First-principles data

ωB97M-V//ωB97X-D3(BJ) predicts that gaseous WH4⁺ (cation of: tungsten tetrahydride) has a spin multiplicity of the lowest electronic state of 2.

CCSD(T)//PBE0-D3(BJ) predicts that the gas-phase reaction [InMe2(OiPr)]2 → 2 InMe2(OiPr) (remark: not checked against measurements) has a dissociation enthalpy at 298 K of 218.9 kJ/mol.

ωB97X-D3(BJ) gives gaseous GaMe2(acac)⁺ (doublet, cation of: (acetylacetonato)dimethylgallium) a Hirshfeld atomic charge of Ga of 0.61 e, a lowest sum of Hirshfeld atomic charges over one CH3 ligand of 0.01 e, a highest Hirshfeld charge on any one methyl ligand of 0.23 e, a Hirshfeld charge on the 2,4-pentanedionato ligand of 0.15 e, a Hirshfeld spin population on the Ga atom of 0.12 and a lowest spin population on any one methyl ligand from Hirshfeld analysis of 0.10.

HSE06 on r2SCAN geometries predicts that an O atom (bonded to 1 In, 1 Ga and 1 Zn at 1.89 to 2.12 Å) (the lower in coupling of 2 such) in amorphous indium gallium zinc oxide with an atomic ratio of In:Ga:Zn = 2:2:1 (defect-free, quenched sample 6) (remark: such values missed their lab check; a learned potential made the glass) has a ¹⁷O NMR quadrupolar coupling parameter C_Q of 5.76 MHz.

HISS predicts that Cr substituting for Si in 4H-SiC in P6$_3$mc (on the quasi-cubic site of Si, net spin 3 μB at charge -1 and 4 μB at charge -2) (remark: such values missed their lab check) has a vertical emission energy for recombination of a conduction band electron with the defect in charge state -1 of 0.06 eV, a Franck-Condon photoionization energy for electron release from charge -2 of 0.86 eV, a classical (Franck-Condon) emission energy for radiative hole capture at charge -2 of 2.82 eV and a vertical valence-band-to-defect transition energy, initial charge -1 of 3.63 eV.

r²SCAN predicts that the Cl_O defect in a-In-Ga-Zn-O with a cation ratio of In:Ga:Zn = 1:2:1 (charge +1, as a chloride ion, with Cl bonded to In at 2.47 Å, In at 2.62 Å, In at 2.96 Å) (remark: a learned potential made the glass) has a highest harmonic vibrational frequency of the defect atoms (host fixed) of 292 1/cm and a QTAIM charge of that Cl atom of -0.64 e.

CCSD(T)//ωB97X-D3(BJ) predicts that ion-pair production in the gas phase (e + MnCl(CO) → Mn(CO)⁺ + Cl⁻ + e) (remark: not checked against measurements; spin-contaminated) has a minimum energy thermochemically required for the reaction at 0 K of 7.24 eV.

a mean-field microkinetic model on optB88-vdW//rev-vdW-DF2 (worse than guessing on published processes) predicts that thermal ALD of RuSi on Ru/Si-terminated CsCl-type RuSi(110) from RuCp2, then Si2H6 (doses: 10 Pa for 2 s then 100 Pa for 10 s, with 5 s purges) (remark: this model missed its lab check; growth from the precursor alone may be false; the model has no sink for the precursor's carbon, so any that stays limits growth; no growth of RuSi, with solid C favoured; that may be false, as this functional puts deposition too far uphill; not yet steady) has a net Ru GPC at 300 °C of 0.00 atoms/nm² and a net Si GPC at 300 °C of 0.0075 atoms/nm².

PBE0-D3(BJ)/SMD//B3LYP-D4 gives the cleavage of the Si–Si bond in the Si cluster model Si(SiH$_3$)$_2$(OH)-SiH$_3$ by NH$_3$ in water (3 further explicit waters, etchant at 1 mol/L, direct path with no adduct) (remark: this method missed its lab check) an effective activation Gibbs energy at 25 °C (maximum rise above the lowest preceding minimum, reactants included) of 121.5 kJ/mol and a log10 of the per-bond transition state theory rate in s⁻¹ at 25 °C in 1 M etchant of -8.5.

B2GP-PLYP-D3(BJ)//ωB97X-D3(BJ) predicts that the gas-phase dissociation GaHF2 → GaHF + F (remark: not checked against measurements) has a BDE(0 K) of 5.46 eV.

rev-vdW-DF2 gives Ti(CH3)2Cp adsorbed on Si/Ti-terminated C54-TiSi2(131) (axes a < b < c) an intra-adsorbate Ti–H bond length of 2.08 angstrom and a d$_{max}$(C-C) within the adsorbate of 1.44 angstrom.

rev-vdW-DF2 predicts that Al/Ni-terminated NiAl(110) with one Ni atom 0.2 Å below the surface replaced by W (remark: this method missed its lab check on pure metals) has a formation energy of substitutional W on the Ni site, referenced to solid W and ferromagnetic solid Ni of 2.51 eV and a ΔE$_{seg}$ (this site minus the equivalent site at 4.2 Å depth) of 0.07 eV.

CCSD(T)//ωB97X-D3(BJ) gives the reaction C$_2$F$_3$I(g) + e⁻ → C$_2$F$_3$(g) + I⁻(g) (parent molecule: trifluoroiodoethylene) (remark: not checked against measurements) a minimum energy thermochemically required for the reaction at 0 K of -0.08 eV.

scalar-relativistic Hartree-Fock gives an isolated pair of neutral Ni and Os atoms (lowest electronic state found, relative to the separate atoms) (remark: not checked against measurements) an interaction energy ΔE$_{int}$ at 0.35 Å of 7552.2 eV, an interaction energy ΔE$_{int}$ at 0.4 Å of 5092.8 eV, an interaction energy ΔE$_{int}$ at 0.45 Å of 3559.3 eV, an interaction energy ΔE$_{int}$ at 0.5 Å of 2555.6 eV, an interaction energy ΔE$_{int}$ at 0.6 Å of 1363.4 eV and an interaction energy ΔE$_{int}$ at 0.7 Å of 735.7 eV.

r2SCAN+rVV10 gives CoCp2 adsorbed on amorphous InGaZnO4 with 6.9 OH per nm² (coverage 0.86 per nm², intact) (remark: the gap nearly closes, so it's sensitive to the cell and method; one small patch, and a learned potential made the glass; the surface is metastable, as it has a lower form) an adsorption-induced deformation energy of the surface of 0.18 eV, an adsorbate strain energy (distortion/interaction analysis) of 0.06 eV, an interaction energy between the deformed adsorbate and the deformed surface of -1.28 eV and an E$_c$^nl contribution to E$_{ads}$ of -0.52 eV.

r²SCAN predicts that Si at the (11-21)[1-100] symmetric tilt grain boundary in hcp Ru (substituting on the most open Ru site, one solute atom per 0.84 nm²) (remark: this method missed its lab check) has an energy change on moving the solute from a substitutional site in bulk Ru to the segregation site of -0.71 eV.

ωB97X-D3(BJ) predicts that the vapor-phase ligand metathesis of SiH$_2$I$_2$ with Al(C$_2$H$_5$)$_3$ giving SiHI$_2$CH$_2$CH$_3$ and AlH(C$_2$H$_5$)$_2$ has an activation entropy at 298 K and 1 bar relative to the separated reactants on the singlet surface of -209.2 J/(mol K) and a ZPE correction to the singlet barrier height measured from the isolated reactants of 11.9 kJ/mol.

scalar-relativistic Hartree-Fock predicts that a neutral C atom interacting with a neutral Zr atom in vacuum (lowest electronic state found, relative to the separate atoms) (remark: not checked against measurements) has an interaction energy ΔE$_{int}$ at 1.5 Å of 0.250 eV.

r2SCAN+rVV10 gives the band of the symmetric Si-Cl stretch of Cl bonded to Si (mixed with the torsion of OH bonded to Si; skeletal bend at Si bonded to two Cl and two O; one mode per cell) at the reacting site after the step O-H* + O-SiCl3* → (O)2SiCl2* + HCl (earlier: SiCl4 binds at O-H and loses Cl as HCl) on OH-terminated amorphous SiO$_2$ (4.1 OH nm⁻²) (1.5 nm² cell) (remark: one small patch, and a learned potential made the glass; the product may have lower forms) a d$_{avg}$ of the bonds involved in the stretching mode of 2.017 angstrom and a Cartesian IFC between the bonded atoms in the bond direction of 16.5 eV/Å².

PBEsol gives Ni at the Cu(111)/TiN(111) coincidence interface with Ti-terminated TiN (one solute atom per 0.66 nm², matched at 4:3 surface cells, rotated by 30°, TiN strained by -2.4% and -2.4%) (remark: not checked against measurements; an idealized interface, with no sites tried inside the TiN) a solute segregation energy to the lowest-energy site from a substitutional site in bulk Cu (negative if bound) of -0.22 eV.

HISS predicts that a regular Hf-O bond near the interface of amorphous HfO2 on amorphous In3GaZn2O8 (1.7 Å into the amorphous HfO2 from interface 1, total charge 0, reaction: among the atoms of Hf-O + H2, a step that breaks Zn-O and H-H and forms In-H, Zn-O and O-H) (remark: one path at one site in one model; not checked against measurements) has an energy of the reaction-path starting point relative to the neutral site and H$_2$ at infinite separation of 0.26 eV and an E$_{FS}$ relative to neutral site + H$_2$(g) of 0.02 eV.

PBEsol on HSE06 geometries gives an O vacancy in bixbyite In$_2$O$_3$ in Ia$\bar{3}$ (charge +1, spin 1/2, about C1 symmetry, nucleus: In with 6 O at 2.12 to 2.23 Å, 6.75 Å from the atom with the most spin) (remark: probably depends on the cell's size; the isotropic part lacks core polarization) a ¹¹⁵In isotropic hyperfine constant of 166 MHz and a b(¹¹⁵In) (A∥ = a + 2b) of 0.61 MHz.

rev-vdW-DF2 with spin-orbit coupling gives bilayer H-MoTe$_2$ at 0° twist with the stacking sequence AbA BcB (at -4% biaxial strain, sites lettered from the bottom, anions in capitals) (remark: not checked against measurements) a VB1–VB2 splitting at K of 47 meV and a change in average atomic-site electrostatic potential from the bottom layer to the top layer of -33.0 mV.

transition-state theory with Eckart tunneling on ωB97M-V//ωB97X-D3(BJ) predicts that the vapor-phase ligand metathesis of GeH$_4$ with Zn(C$_2$H$_5$)$_2$ giving GeH$_3$CH$_2$CH$_3$ and ZnH(C$_2$H$_5$) (remark: not checked against measurements) has a log10(k$_∞$/cm³ molecule⁻¹ s⁻¹) at 100 °C of -35.7, a log10(k$_∞$/cm³ molecule⁻¹ s⁻¹) at 200 °C of -31.0, a log10(k$_∞$/cm³ molecule⁻¹ s⁻¹) at 300 °C of -28.0 and a log10(k$_∞$/cm³ molecule⁻¹ s⁻¹) at 400 °C of -25.8.